Calculated properties

crystal	symmetry	system	theory	electronic density of states near the Fermi level (within about 0.2 eV) [states/eV per atom]
In₂SSeTe	#8	two-dimensional structure, 3 layers	HSE06+D3(BJ)	0.058